## CdMgS₃Sn [#156], +1% equibiaxial strain in (112̄0)
PET-OMat-S (machine-learned potential) results
volume: 21.5 Å^3/atom

## Al₂BGaN₄ [#82], P = 4 GPa
PBEsol results
volume: 9.2 Å^3/atom